Formula & Space group & Functional & Cell volume per atom [Å^3/atom] \\
\hline
W$_3$Re & R$\bar{3}$m & PBE & 15.7 \\